Formula & Space group & Method & Net moment [μB/atom] \\
\hline
Sc2RhZn3 & No. 166 & r2SCAN & 0.00 \\
Be2PtSe3 & P-4m2 & r2SCAN & 0.00 \\
Rb4Br & No. 164 & optB86b-vdW & 0.00 \\
ZnV2MoO9 & No. 85 & r2SCAN & 0.00 \\
NiCuBe3Zn & R3m & r2SCAN & 0.00 \\
LiMnSb & No. 186 & r2SCAN+rVV10 & 0.00 \\
Ba2Si2HF & No. 160 & r2SCAN & 0.00 \\
K2CdO2 & No. 60 & r2SCAN & 0.00 \\
K2BrCl5 & No. 2 & r2SCAN+rVV10 & 0.00 \\
ScAlGe & No. 139 & r2SCAN & 0.00 \\
In2TaBrF6 & No. 147 & r2SCAN+rVV10 & 0.00 \\
rock-salt CdS & - & HSE06+D3 & 0.00 \\